Relaxed structures from a DFT study of interstitial H near the interface of amorphous SiO2 on β-Ga2O3(-201)

They can include metastable forms and reference structures, such as a clean host or a free molecule. Learned potentials proposed many of the starting structures, and made any amorphous part.

A periodic cell (Ga60HO156Si33, charge +1), relaxed in r2SCAN:
250
Lattice="10.5862 0 0 0.3246 10.5813 0 0 0 27.0751" pbc="T T T"
H 6.399 6.873 0.003
Ga 3.951 6.893 0.237
Ga 7.997 0.63 0.381
Ga 10.251 2.916 0.654
Ga 1.745 4.777 0.699
O 5.846 7.237 0.719
O 3.503 5.202 0.811
O 9.777 1.135 0.861
O 8.06 9.41 0.895
O 1.419 3.047 1.124
O 8.96 6.58 1.074
O 2.079 0.355 1.23
O 10.778 8.905 1.267
O 6.928 1.677 1.411
O 3.045 8.023 1.397
Ga 6.399 8.933 1.397
O 4.124 2.427 1.48
O 6.325 4.573 1.5
O 5.112 10.141 1.513
O 9.063 3.898 1.59
O 0.826 6.013 1.68
Ga 4.558 4.135 2.219
Ga 9.073 8.45 2.243
Ga 0.15 0.104 2.296
Ga 7.453 3.248 2.334
Ga 5.308 1.253 2.359
Ga 2.477 2.129 2.416
Ga 3.508 9.661 2.443
Ga 6.638 6.094 2.524
Ga 1.47 7.568 2.459
Ga 9.715 5.47 2.572
O 7.147 7.965 2.935
O 0.805 1.538 3.327
O 1.72 9.332 3.34
O 9.528 10.043 3.258
O 2.99 3.719 3.39
O 5.039 5.739 3.375
O 10.042 7.294 3.43
O 3.514 0.783 3.469
O 5.799 2.912 3.465
O 8.001 5.302 3.542
O 6.4 0.063 3.587
O 4.549 8.552 3.65
O 8.552 2.262 3.652
O 0.157 4.376 3.736
O 2.314 6.544 3.792
Ga 8.052 0.593 4.194
Ga 10.238 2.686 4.233
Ga 1.857 4.826 4.275
Ga 4.018 6.915 4.303
Ga 6.178 9.064 4.303
Ga 3.421 0.958 5.331
Ga 5.608 3.096 5.291
Ga 9.945 7.344 5.314
Ga 1.548 9.444 5.256
Ga 7.811 5.226 5.399
O 3.239 9.846 5.835
O 5.124 1.405 5.856
O 7.304 3.542 5.881
O 9.508 5.663 5.919
O 1.046 7.782 5.857
O 0.052 0.062 6.011
O 6.586 6.436 6.023
O 8.717 8.53 5.984
O 7.894 0.721 6.059
O 2.264 2.167 6.082
O 10.103 2.826 6.093
O 4.447 4.277 6.08
O 1.696 4.931 6.124
O 3.854 7.052 6.128
O 6.015 9.177 6.105
Ga 0.707 1.578 7.107
Ga 8.315 2.465 7.108
Ga 2.909 3.685 7.144
Ga 10.528 4.556 7.15
Ga 5.058 5.807 7.13
Ga 2.088 6.684 7.118
Ga 7.204 7.94 7.133
Ga 9.392 10.054 7.058
Ga 6.103 0.382 7.154
Ga 4.234 8.822 7.154
O 9.507 1.228 8.103
O 3.291 5.429 8.135
O 5.454 7.563 8.11
O 2.684 8.223 8.121
O 7.622 9.69 8.092
O 4.858 10.379 8.121
O 6.784 1.891 8.185
O 1.119 3.324 8.176
O 8.96 3.966 8.182
O 0.553 6.097 8.154
O 10.422 8.957 8.241
O 1.719 0.496 8.317
O 6.12 4.728 8.316
O 8.266 6.821 8.288
O 3.941 2.619 8.374
Ga 7.787 5.163 8.941
Ga 9.948 7.293 8.854
Ga 1.513 9.412 8.88
Ga 3.385 0.963 9
Ga 5.609 3.082 8.993
Ga 9.354 1.356 9.958
Ga 3.135 5.543 10
Ga 5.277 7.684 9.985
Ga 7.436 9.835 9.974
Ga 0.963 3.44 10.064
O 7.007 8.1 10.403
O 9.166 10.253 10.402
O 4.837 5.974 10.473
O 0.43 1.778 10.584
O 2.649 3.888 10.619
O 9.824 7.324 10.7
O 4.185 8.941 10.681
O 1.319 9.442 10.706
O 5.978 0.391 10.818
O 3.154 1.163 10.805
O 5.624 3.257 10.84
O 7.67 5.217 10.801
O 2.026 6.791 10.761
O 10.361 4.591 10.939
O 8.324 2.304 11.281
Ga 7.983 7.059 11.629
Ga 10.226 9.19 11.627
Ga 0.501 6.196 11.707
Ga 5.745 4.939 11.829
Ga 2.698 8.386 11.752
Ga 1.493 0.718 11.926
Ga 6.431 1.857 11.99
Ga 3.551 2.822 12.038
Ga 8.777 4.153 12.008
Ga 4.669 10.471 11.968
O 8.647 8.674 12.473
O 6.373 6.501 12.633
O 10.384 0.186 12.656
O 2.945 10.018 12.701
O 4.768 1.605 12.8
O 0.703 7.88 12.836
O 1.932 2.325 12.942
O 4.202 4.442 12.855
Ga 9.13 1.424 12.969
O 1.432 5.17 13.019
O 8.979 5.969 12.962
O 3.66 7.297 12.993
O 6.982 3.714 13.173
O 5.707 9.393 13.183
O 7.479 0.764 13.356
O 9.694 3.121 13.367
Ga 3.1 5.711 13.621
Ga 7.482 9.531 13.564
Ga 5.386 7.659 13.722
Ga 0.852 3.559 13.758
Si 8.417 6.595 14.44
Si 0.563 7.907 14.473
O 7.384 7.868 14.542
Si 6.984 3.889 14.835
O 0.873 9.405 14.949
O 1.673 6.88 15.06
O 9.783 7.248 15.058
O 7.793 5.273 15.176
O 4.813 7.26 15.397
O 7.652 2.569 15.516
O 5.491 3.988 15.495
O 0.736 4.216 15.465
O 9.245 0.41 15.606
O 3.141 5.173 15.655
Si 1.504 5.522 15.964
Si 0.476 10.465 16.097
O 1.125 1.176 16.293
Si 8.09 1.283 16.386
O 3.219 2.804 16.42
Si 4.173 4.102 16.404
Si 4.834 8.057 16.759
O 3.887 9.4 16.838
O 6.84 0.37 16.88
O 6.36 8.502 17.15
Si 2.097 2.033 17.298
O 0.949 5.976 17.383
O 0.495 9.582 17.44
O 8.889 1.738 17.706
O 4.479 4.581 17.927
O 4.222 7.156 17.981
Si 6.733 9.819 17.999
O 2.992 1.081 18.223
O 8.072 4.168 18.177
O 1.276 2.986 18.33
Si 3.793 10.139 18.291
O 9.121 6.457 18.691
Si 4.851 5.923 18.795
O 6.451 6.152 18.811
Si 10.743 6.305 18.76
O 5.348 10.165 18.826
Si 8.424 2.749 18.857
Si 0.984 9.236 18.944
O 7.982 9.563 19.014
Si 7.882 5.494 19.093
O 2.575 9.46 19.149
O 0.727 7.692 19.311
O 7.051 2.222 19.552
Si 0.592 3.478 19.727
O 0.509 5.09 19.748
O 10.544 10.131 19.845
O 9.686 2.857 19.856
O 4.272 5.903 20.309
Si 8.992 9.831 20.261
O 7.887 5.013 20.643
Si 6.931 1.584 21.047
O 8.097 0.485 21.113
O 1.369 3.091 21.07
O 5.481 0.908 21.281
O 9.08 8.588 21.307
O 3.296 10.324 21.723
Si 4.369 5.614 21.912
Si 7.282 4.385 22.011
O 7.31 2.768 22.079
Si 4.121 0.86 22.151
O 3.53 2.343 22.154
O 5.718 4.763 22.164
Si 2.318 3.374 22.337
O 3.01 4.837 22.35
O 0.866 8.819 22.544
Si 9.803 8.693 22.758
Si 2.143 9.816 22.81
O 4.503 6.922 22.878
O 8.232 4.959 23.183
O 1.161 0.618 23.298
O 9.267 10.043 23.501
O 9.285 7.391 23.586
O 4.528 0.57 23.692
O 1.47 3.127 23.729
O 3.046 9.231 24.02
Si 8.243 6.26 24.136
O 6.698 6.667 24.312
Si 5.189 7.231 24.331
Si 0.915 1.754 24.394
O 5.509 8.803 24.625
Si 4.388 9.941 24.631
O 9.921 1.644 24.761
Si 8.998 0.28 24.89
O 4.26 6.713 25.548
O 8.677 5.863 25.637
O 7.675 0.743 25.669
O 1.662 1.438 25.818
O 9.943 9.737 25.913
O 4.086 10.494 26.126
O 0.232 7.249 26.31
O 1.826 9.376 26.348
Si 2.264 0.188 26.669
O 10.688 4.654 26.716
Si 0.38 8.803 26.686
Si 9.782 6.068 26.776

A periodic cell (Ga60HO156Si33, net moment 1 μB), relaxed in r2SCAN:
250
Lattice="10.5862 0 0 0.3246 10.5813 0 0 0 27.0751" pbc="T T T"
Ga 3.962 6.877 0.218
Ga 8.004 0.619 0.372
Ga 10.256 2.896 0.631
Ga 1.759 4.761 0.671
O 5.852 7.221 0.685
O 9.789 1.109 0.838
O 3.521 5.179 0.775
O 8.069 9.398 0.864
O 8.975 6.558 1.048
O 1.428 3.029 1.094
O 2.095 0.341 1.21
O 10.785 8.884 1.246
O 6.934 1.671 1.392
O 3.054 8.006 1.381
Ga 6.407 8.917 1.373
O 4.131 2.413 1.464
O 6.335 4.56 1.483
O 5.12 10.128 1.497
O 9.076 3.881 1.578
O 0.84 5.991 1.661
Ga 4.567 4.121 2.203
Ga 9.075 8.436 2.228
Ga 0.153 0.089 2.29
Ga 5.315 1.239 2.348
Ga 7.462 3.238 2.325
Ga 2.482 2.119 2.401
Ga 1.48 7.548 2.445
Ga 3.52 9.644 2.434
Ga 6.644 6.08 2.513
Ga 9.726 5.454 2.555
O 7.159 7.949 2.906
O 9.53 10.028 3.246
O 0.811 1.531 3.311
O 1.723 9.32 3.324
O 2.994 3.709 3.372
O 5.043 5.723 3.363
O 10.053 7.275 3.413
O 3.517 0.772 3.455
O 5.803 2.902 3.452
O 8.008 5.28 3.529
O 6.396 0.059 3.582
O 8.554 2.25 3.645
O 4.555 8.546 3.649
O 0.161 4.367 3.733
O 2.321 6.534 3.788
Ga 8.052 0.577 4.186
Ga 10.242 2.674 4.224
Ga 1.864 4.813 4.266
Ga 4.029 6.905 4.294
Ga 6.197 9.043 4.298
Ga 1.55 9.432 5.239
Ga 3.424 0.947 5.315
Ga 5.61 3.085 5.277
Ga 9.949 7.33 5.297
Ga 7.814 5.213 5.385
O 3.237 9.839 5.838
O 5.121 1.4 5.859
O 7.302 3.532 5.885
O 9.507 5.655 5.923
O 1.047 7.773 5.859
O 0.056 0.049 6.008
O 6.59 6.421 6.025
O 8.723 8.515 5.986
O 7.893 0.71 6.057
O 2.267 2.155 6.079
O 10.104 2.816 6.089
O 4.449 4.265 6.077
O 1.698 4.92 6.119
O 3.857 7.041 6.125
O 6.014 9.172 6.109
Ga 9.397 10.039 7.046
Ga 6.105 0.368 7.145
Ga 0.711 1.563 7.094
Ga 8.317 2.451 7.1
Ga 2.912 3.673 7.133
Ga 10.531 4.544 7.141
Ga 5.062 5.795 7.12
Ga 2.091 6.674 7.108
Ga 7.207 7.928 7.124
Ga 4.238 8.813 7.145
O 9.512 1.214 8.096
O 3.294 5.418 8.132
O 5.457 7.551 8.109
O 2.692 8.208 8.127
O 7.626 9.677 8.093
O 4.864 10.366 8.132
O 6.791 1.873 8.194
O 1.121 3.312 8.173
O 8.966 3.947 8.19
O 0.56 6.081 8.16
O 1.716 0.491 8.326
O 6.115 4.72 8.326
O 8.261 6.813 8.3
O 10.42 8.951 8.252
O 3.937 2.615 8.382
Ga 9.95 7.28 8.844
Ga 7.789 5.148 8.933
Ga 1.517 9.4 8.873
Ga 3.386 0.953 8.993
Ga 5.612 3.066 8.986
Ga 9.349 1.353 9.94
Ga 3.134 5.532 9.987
Ga 5.276 7.679 9.973
Ga 7.433 9.831 9.963
Ga 0.959 3.43 10.052
O 7 8.101 10.419
O 9.157 10.258 10.42
O 4.829 5.974 10.483
O 0.418 1.775 10.598
O 2.64 3.885 10.628
O 9.824 7.316 10.698
O 4.19 8.931 10.691
O 1.321 9.435 10.707
O 5.979 0.376 10.833
O 3.153 1.156 10.806
O 5.615 3.244 10.843
O 7.664 5.206 10.804
O 2.033 6.78 10.77
O 10.361 4.582 10.944
O 8.319 2.297 11.282
Ga 7.986 7.048 11.621
Ga 10.225 9.181 11.618
Ga 0.501 6.188 11.698
Ga 2.698 8.38 11.748
Ga 5.747 4.932 11.816
Ga 1.493 0.706 11.919
Ga 6.426 1.848 11.992
Ga 3.554 2.807 12.024
Ga 8.777 4.144 12.004
Ga 4.67 10.461 11.967
O 8.656 8.657 12.483
O 6.377 6.485 12.643
O 10.388 0.171 12.664
O 2.945 10.009 12.705
O 4.766 1.595 12.807
O 0.702 7.866 12.836
Ga 9.13 1.414 12.934
O 1.937 2.313 12.946
O 4.209 4.426 12.855
O 1.424 5.165 13.026
O 8.975 5.958 12.964
O 3.656 7.294 13.004
O 6.983 3.701 13.178
O 5.704 9.387 13.198
O 7.484 0.757 13.364
O 9.69 3.108 13.368
Ga 3.101 5.694 13.592
Ga 7.483 9.524 13.555
Ga 0.849 3.545 13.747
Ga 5.387 7.647 13.718
Si 8.412 6.586 14.435
Si 0.56 7.892 14.468
O 7.384 7.861 14.548
Si 6.987 3.88 14.832
O 0.874 9.391 14.946
O 1.67 6.874 15.068
O 9.78 7.235 15.06
O 7.791 5.266 15.18
O 4.821 7.245 15.399
O 7.656 2.564 15.526
O 5.493 3.971 15.497
O 0.739 4.198 15.462
O 9.24 0.386 15.617
O 3.142 5.16 15.652
Si 1.506 5.507 15.953
Si 0.475 10.448 16.09
O 1.12 1.162 16.292
Si 8.089 1.271 16.381
O 3.22 2.788 16.419
Si 4.171 4.089 16.394
Si 4.837 8.046 16.755
O 3.892 9.391 16.835
O 6.832 0.366 16.879
O 6.361 8.493 17.155
Si 2.092 2.021 17.291
O 0.954 5.955 17.381
O 0.504 9.562 17.434
O 8.886 1.718 17.708
O 4.477 4.567 17.919
O 4.222 7.147 17.979
Si 6.732 9.814 17.995
O 2.981 1.067 18.223
O 8.078 4.155 18.166
O 1.273 2.975 18.325
Si 3.793 10.128 18.288
Si 10.744 6.291 18.748
O 9.122 6.447 18.676
Si 4.852 5.908 18.782
O 6.453 6.138 18.794
O 5.347 10.161 18.825
Si 8.422 2.737 18.85
Si 0.99 9.219 18.936
O 7.983 9.559 19.007
Si 7.883 5.481 19.078
O 2.58 9.439 19.144
O 0.727 7.676 19.306
O 7.047 2.217 19.548
Si 0.588 3.467 19.72
O 0.501 5.079 19.743
O 10.553 10.121 19.832
O 9.683 2.845 19.851
Si 9.001 9.823 20.25
O 4.277 5.883 20.295
O 7.888 5.002 20.628
Si 6.941 1.574 21.042
O 8.115 0.484 21.097
O 1.365 3.083 21.062
O 5.5 0.884 21.282
O 9.086 8.579 21.29
O 3.312 10.306 21.699
Si 4.377 5.599 21.898
Si 7.29 4.375 22.001
Si 4.127 0.849 22.134
O 3.542 2.334 22.1
O 7.32 2.758 22.072
O 5.725 4.745 22.151
Si 2.329 3.359 22.321
O 3.018 4.822 22.335
O 0.878 8.808 22.515
Si 9.815 8.684 22.742
O 4.513 6.914 22.847
Si 2.154 9.803 22.787
O 8.248 4.949 23.164
O 1.175 0.612 23.257
O 9.277 10.034 23.478
O 9.304 7.375 23.559
O 4.507 0.581 23.684
O 1.496 3.107 23.715
O 3.053 9.219 23.996
Si 8.259 6.252 24.118
O 6.713 6.664 24.265
Si 5.204 7.228 24.302
Si 0.935 1.731 24.377
O 5.528 8.805 24.559
Si 4.394 9.93 24.611
O 9.942 1.625 24.732
Si 9.014 0.264 24.876
O 4.277 6.717 25.515
O 7.692 0.73 25.648
O 8.685 5.855 25.614
O 1.694 1.404 25.784
O 9.967 9.714 25.876
O 4.104 10.459 26.111
O 0.242 7.234 26.278
O 1.84 9.354 26.328
Si 2.281 0.161 26.66
O 10.699 4.641 26.683
Si 0.393 8.784 26.673
Si 9.797 6.052 26.758
H 6.416 6.841 27.062

A periodic cell (Ga60HO156Si33, charge +1), relaxed in HSE06:
250
Lattice="10.5862 0 0 0.3246 10.5813 0 0 0 27.0751" pbc="T T T"
Ga 7.856 0.567 0.333
Ga 3.936 6.752 0.256
H 8.251 6.549 0.389
O 3.411 5.056 0.809
O 5.585 7.204 0.939
O 7.848 9.402 0.921
O 9.634 0.893 0.954
O 1.306 3.055 1.135
O 0.262 6.032 1.062
O 2.088 0.432 1.195
O 2.812 7.974 1.228
O 10.732 8.843 1.174
Ga 6.167 8.848 1.318
O 6.794 1.641 1.353
O 3.97 2.429 1.409
Ga 10.196 2.557 1.397
O 8.942 3.835 1.415
O 6.148 4.49 1.432
O 8.248 6.67 1.35
O 4.955 10.135 1.526
Ga 1.212 7.432 2.132
Ga 7.276 3.253 2.233
Ga 5.178 1.231 2.296
Ga 4.434 4.118 2.253
Ga 6.46 6.126 2.298
Ga 8.72 8.422 2.333
Ga 2.381 2.099 2.426
Ga 9.447 5.428 2.376
Ga 3.316 9.615 2.353
Ga 10.846 10.484 2.37
O 0.449 1.651 3.083
O 6.946 8.042 3.056
O 4.903 5.705 3.334
O 9.93 7.217 3.267
O 1.55 9.376 3.287
O 9.318 9.943 3.33
O 5.63 2.871 3.419
O 2.868 3.637 3.439
O 7.796 5.217 3.437
O 3.308 0.781 3.47
O 10.573 4.357 3.538
O 2.09 6.452 3.482
O 6.177 0.128 3.617
O 8.398 2.241 3.553
O 4.283 8.553 3.617
Ga 3.784 6.87 4.145
Ga 7.848 0.594 4.162
Ga 1.674 4.784 4.164
Ga 5.926 9.091 4.246
Ga 10.009 2.748 4.258
Ga 5.492 3.054 5.248
Ga 9.851 7.287 5.191
Ga 1.452 9.417 5.207
Ga 3.306 0.943 5.32
Ga 7.668 5.193 5.283
O 0.956 7.731 5.716
O 7.197 3.501 5.815
O 9.387 5.612 5.792
O 3.124 9.832 5.819
O 5 1.384 5.856
O 8.656 8.47 5.945
O 10.55 0.048 5.965
O 7.794 0.703 6.024
O 1.561 4.906 6.018
O 6.489 6.387 6.003
O 3.702 6.987 5.997
O 2.134 2.139 6.064
O 9.984 2.821 6.068
O 4.344 4.227 6.058
O 5.891 9.147 6.061
Ga 4.946 5.778 7.044
Ga 1.984 6.658 7.025
Ga 7.113 7.902 7.049
Ga 9.298 10.017 6.985
Ga 5.991 0.349 7.132
Ga 0.598 1.553 7.092
Ga 8.181 2.454 7.098
Ga 2.791 3.666 7.089
Ga 10.401 4.559 7.101
Ga 4.134 8.796 7.101
O 5.329 7.527 8.04
O 2.572 8.194 8.034
O 7.527 9.658 8.035
O 9.409 1.229 8.065
O 6.665 1.87 8.15
O 1.005 3.329 8.132
O 8.838 3.969 8.123
O 3.17 5.41 8.071
O 0.436 6.102 8.051
O 4.75 10.349 8.093
O 8.168 6.805 8.243
O 10.339 8.943 8.182
O 1.618 0.476 8.296
O 3.829 2.606 8.345
O 6.006 4.712 8.281
Ga 9.847 7.286 8.8
Ga 1.428 9.38 8.835
Ga 7.67 5.159 8.899
Ga 3.287 0.944 8.961
Ga 5.498 3.071 8.957
Ga 9.304 1.321 9.927
Ga 3.068 5.514 9.942
Ga 5.21 7.651 9.921
Ga 7.388 9.788 9.927
Ga 0.9 3.421 10.029
O 6.941 8.056 10.345
O 9.117 10.217 10.342
O 4.765 5.948 10.432
O 0.376 1.756 10.544
O 2.588 3.864 10.576
O 9.777 7.299 10.649
O 4.138 8.896 10.658
O 1.268 9.398 10.662
O 5.95 0.337 10.805
O 3.103 1.134 10.77
O 5.582 3.232 10.811
O 7.607 5.193 10.77
O 1.984 6.754 10.75
O 10.304 4.569 10.911
O 8.281 2.268 11.259
Ga 7.916 7.034 11.596
Ga 10.179 9.161 11.582
Ga 0.441 6.175 11.676
Ga 2.657 8.35 11.729
Ga 5.686 4.925 11.788
Ga 1.451 0.693 11.891
Ga 4.631 10.43 11.939
Ga 6.395 1.817 11.953
Ga 3.507 2.787 11.999
Ga 8.724 4.131 11.987
O 8.584 8.657 12.398
O 10.337 0.16 12.605
O 6.319 6.473 12.611
O 4.731 1.571 12.749
O 2.901 9.99 12.654
O 4.156 4.408 12.817
O 0.674 7.866 12.815
Ga 9.096 1.407 12.938
O 1.892 2.298 12.901
O 8.951 5.966 12.914
O 1.386 5.144 12.982
O 3.627 7.278 13.011
O 6.997 3.686 13.176
O 5.667 9.358 13.166
O 7.457 0.737 13.345
O 9.676 3.097 13.333
Ga 7.443 9.508 13.518
Ga 3.052 5.678 13.568
Ga 0.828 3.536 13.735
Ga 5.355 7.63 13.736
Si 8.427 6.588 14.404
O 7.386 7.847 14.495
Si 0.572 7.888 14.454
Si 7.04 3.873 14.834
O 1.666 6.83 15.021
O 9.782 7.248 15.021
O 0.898 9.374 14.96
O 7.853 5.257 15.151
O 0.81 4.178 15.446
O 5.559 4.02 15.498
O 4.881 7.279 15.454
O 7.715 2.57 15.556
O 9.356 0.446 15.674
O 3.192 5.188 15.69
Si 1.551 5.491 15.962
Si 0.582 10.455 16.119
O 1.274 1.139 16.29
O 3.35 2.817 16.415
Si 4.26 4.144 16.43
Si 8.206 1.319 16.457
Si 4.968 8.051 16.824
O 4.006 9.375 16.915
O 6.978 0.4 16.984
O 6.495 8.525 17.17
Si 2.247 2.014 17.276
O 0.986 5.955 17.372
O 0.644 9.583 17.466
O 9.027 1.788 17.757
O 4.608 4.611 17.953
O 4.437 7.162 18.092
Si 6.861 9.818 18.058
O 3.163 1.093 18.207
O 1.432 2.982 18.293
O 8.375 4.215 18.331
Si 3.929 10.149 18.344
Si 0.322 6.305 18.805
Si 5.044 5.902 18.88
O 6.647 6.086 18.912
O 9.297 6.522 18.857
O 5.478 10.158 18.888
Si 8.667 2.769 18.964
Si 1.126 9.237 18.971
O 8.09 9.519 19.079
O 2.697 9.53 19.217
Si 8.098 5.512 19.256
O 0.964 7.675 19.31
O 7.285 2.306 19.679
Si 0.845 3.465 19.727
O 0.714 5.074 19.76
O 9.962 2.805 19.934
O 10.647 10.084 19.865
Si 9.108 9.792 20.313
O 4.528 5.872 20.423
O 8.135 5.051 20.813
O 1.778 3.095 20.977
Si 7.132 1.63 21.149
O 8.212 0.45 21.155
O 5.635 1.05 21.358
O 9.229 8.572 21.382
O 3.454 10.359 21.81
Si 4.656 5.574 22.028
O 7.628 2.757 22.206
Si 7.553 4.379 22.174
Si 4.32 0.837 22.277
O 5.966 4.659 22.264
Si 2.529 3.383 22.373
O 3.272 4.82 22.443
O 3.692 2.292 22.502
O 1.014 8.895 22.605
Si 9.957 8.728 22.824
Si 2.33 9.818 22.91
O 4.918 6.836 23.031
O 8.445 4.981 23.388
O 1.479 0.615 23.545
O 9.429 10.109 23.507
O 1.463 3.184 23.61
O 4.844 0.316 23.713
O 9.457 7.439 23.688
O 3.236 9.096 24.039
Si 1.07 1.859 24.447
Si 8.543 6.268 24.368
Si 5.442 7.076 24.576
O 7.007 6.619 24.721
Si 4.534 9.815 24.71
Si 9.084 0.292 24.925
O 10.133 1.569 24.898
O 5.598 8.656 24.984
O 7.747 0.843 25.617
O 4.362 6.454 25.588
O 9.288 5.927 25.808
O 1.983 1.887 25.872
O 1.13 4.842 25.92
O 9.758 9.615 25.933
O 0.789 7.484 26.082
O 4.112 10.569 26.09
O 1.638 9.92 26.159
Si 0.201 6.023 26.461
Si 0.45 8.961 26.612
Si 2.354 0.45 26.657
Ga 2.25 3.986 27.016
